Q: What does optPBE-vdW give for Cs3RbSe2 [P-4m2]?
A: The lowest zone-center optical phonon frequency (negative if imaginary) is 39.12 cm-1.

Q: What does r2SCAN give for MgHg4Se4Te [I-4m2]?
A: The lowest zone-center optical phonon frequency (negative if imaginary) is 10.52 cm-1.

Q: What does PET-MAD-S 1.6 (machine-learned potential) give for intermetallic Ti3Pd5 [P4/mmm] ((110) in-plane biaxial strain of +1.6%)?
A: The lowest zone-center optical phonon frequency (negative if imaginary) is 56.96 cm-1.

Q: What does PET-OMat-S (machine-learned potential) give for BiGaSeO6 [P312]?
A: The lowest zone-center optical phonon frequency (negative if imaginary) is 99.15 cm-1.

Q: What does HSE06 give for KTlS [P21/m]?
A: The lowest zone-center optical phonon frequency (negative if imaginary) is 44.11 cm-1.

Q: What does PBEsol give for cadmium mercury tin sulfide (Cd3HgSn4S4) [Cm]?
A: The lowest zone-center optical phonon frequency (negative if imaginary) is 26.22 cm-1.

Task: estimate the r2SCAN result for hafnium zirconium oxide (HfZr2O) [Cmmm].
Answer: lowest zone-center optical phonon frequency (negative if imaginary) 122.2 cm-1, e-ph coupling constant 0.324 and electron mean free path at 300 K 7.367 nm

Q: What does MACE-MPA-0 (machine-learned potential) give for cadmium magnesium oxide (CdMg3O4) [P-4m2]?
A: The lowest zone-center optical phonon frequency (negative if imaginary) is 85.33 cm-1.